First-principles data

DD-PBE0 gives nitrogen incorporated in place of oxygen in an amorphous Ga-Zn-O network (Ga-to-Zn ratio of 5 to 1) (at an O site with original Ga–O bond lengths of 1.84, 1.92 and 1.96 Å, EF at the CBM, referenced to ½N2 and ½O2) (remark: a learned potential made the glass; not checked against measurements, and a related check on crystals missed; one site in one model) a defect formation energy, q = +1 of 7.23 eV and a defect formation energy, q = -1 of 2.90 eV.